With optB88-vdW//rev-vdW-DF2, we obtain for CH₂CHCHCCCH₂ adsorbed on the Al/Ir termination of IrAl(110) (remark: the same calculation in rev-vdW-DF2 missed its lab check on binding energies) a Gibbs adsorption energy within the harmonic approximation at 200 °C and 10 Pa of -1.47 eV, a Gibbs adsorption energy within the harmonic approximation at 300 °C and 10 Pa of -1.14 eV and a Gibbs adsorption energy within the harmonic approximation at 400 °C and 10 Pa of -0.81 eV. With one-shot HSE06 on r2SCAN+rVV10 orbitals and geometries, we obtain for a freestanding MgO thin film with (110) surfaces and 10 cation layers derived from the Fm-3m rocksalt structure (relaxed in-plane lattice parameters, as-cut surface areas, clean surfaces) (remark: not checked against measurements) a γ_surf (mean of both faces) of 2.23 J/m^2 and an energy relative to the bulk rock salt (Fm-3m) phase of 344.9 meV per cation. Calculations on WO₂F₂(ads) → WO₂F(ads) + F(ads) on Si-terminated tetragonal WSi₂(112) with optB88-vdW//rev-vdW-DF2 (remark: this method puts whole depositions too far uphill) yield a ΔE_rxn (species adsorbed separately) of -0.75 eV. Calculations on a free-standing (0001) film of 6 cation layers cut from wurtzite (P63mc) ZnO (2×2 cell, with 2 × (NH2⁻ added on the positive face and H⁺ added on the negative face) per 36 Å² cell) with PBEsol on r2SCAN+rVV10 geometries (remark: not checked against measurements; sensitive to the arrangement of H) yield an E_vac at the face with positive polarisation charge referenced to E_vac at the face with negative polarisation charge of -0.20 eV. With ωB97M-V//r2SCAN+rVV10 with a CCSD(T) cluster correction, we obtain for the reaction O-Si(nPr)Cl2* + H → O-Si(nPr)Cl* + HCl (ligand's removal by a hydrogen atom; following O-H* + Si(nPr)Cl3 → O-Si(nPr)Cl2* + HCl; the grafted Si is bonded to one O of the surface) on hydroxylated α-cristobalite SiO₂(101) with 4.9 single silanols per nm² (in-plane supercell area 1.63 nm²) (remark: not checked against measurements) an adsorption energy prior to reaction, negative for binding of 0.00 eV, a reaction energy after desorption of the gaseous product, relative to the separated reactants of 0.48 eV, a pre-desorption reaction energy, from separated reactants to adsorbed products of 0.20 eV and a desorption energy of the volatile product of 0.29 eV. With BEEF-vdW on rev-vdW-DF2 geometries, we obtain for an ordered monolayer of the thiol C10H5F17S (R-SH → RS* + ½ H2, R = 1H,1H,2H,2H-perfluorodecyl) on bare Ta(110) surface (Γ = 2.61 molecules nm⁻², 1/cell) (remark: not checked against measurements) a monolayer formation energy per molecule from the uncoated substrate and the vapor (negative values favorable) of -3.25 eV and a bare-surface work function Φ_0 of 5.01 eV. Calculations on an isolated pair of neutral Si and Ru atoms (lowest electronic state found, spin-unrestricted) with scalar-relativistic LDA (remark: unlike r2SCAN's) yield a number of unpaired electrons (n_α − n_β) at r = 0.5 Å of 0.00, a number of unpaired electrons (n_α − n_β) at r = 1.5 Å of 0.00 and a number of unpaired electrons (n_α − n_β) at r = 1.6 Å of 0.00. With HSE06 ΔSCF on r2SCAN geometries, we obtain for an O atom (neighbours In at 2.12 Å (which has 6 O), In at 2.17 Å (5 O), In at 2.26 Å (6 O), In at 2.27 Å (5 O); 2.76 Å from the defect) at an O vacancy (charge +2; the missing O was bonded to 2 In and 1 Ga; nearest metals In at 2.4 Å, In at 2.5 Å, Ga at 3.0 Å, In at 3.2 Å and Ga at 3.4 Å) in amorphous InGaO_x (In/Ga = 3/1) (remark: not checked against measurements; a learned potential made the glass; without the cell's charged background, about 0.2 eV higher per unit of positive charge) an O 1s binding energy relative to the average for oxygen in the defect-free film of 0.29 eV. With r²SCAN, we obtain for Ga-doped 3C-SiC (F-43m, 4.5×10²⁰ cm⁻³, 0.926% of Si sites substituted) (periodic arrangement of neutral dopant atoms, cell size and shape as in the undoped r2SCAN bulk) (remark: the same calculation in HSE06 missed its lab check) a change in m_opt with SOC relative to without SOC (undoped host, RBA, matched hole density) of 2 %. With HSE06 on r2SCAN geometries, we obtain for an O atom (bonded to 2 In and 2 Zn at 1.99 to 2.22 Å) in amorphous InGaZnO4 (defect-free, quenched sample 4) (remark: such values missed their lab check; a learned potential made the glass) a ¹⁷O quadrupole coupling constant (C_Q) of 1.98 MHz. Calculations on interstitial H in amorphous In-Ga-Zn-O with an In:Ga:Zn atomic ratio of 3:2:1 (OH species in charge state +1, O–Ga bond length 1.87 Å, O–In bond length 2.07 Å, nonbonded H···O 1.58 Å to the next O) with r²SCAN (remark: a learned potential made the glass; this method's wavenumbers just missed their lab check) yield an O-H stretching frequency in the harmonic approximation of 2671 cm^-1, an O–H bond length of 1.019 Å and a H Bader charge of 0.64 e. With PBEsol ΔSCF on r2SCAN+rVV10 geometries, we obtain for a surface Ti atom (bonded to 4 O, and to 2 F of the adsorbate; 0.6 Å below the adsorbate-free surface's top heavy atom) beside reacted F2 (split into 2 × F (on Ti)) on bare anatase-phase TiO₂ (101) substrate (areal coverage of 0.86 per square nanometer) (remark: its lab check passed, but had no case like this; other products may be lower; less sure, as electrons probably drifted into a level that the hole pulls down; less sure for a transition metal in a compound) a Ti 2p3/2 binding energy shift relative to the substrate peak of 0.57 eV.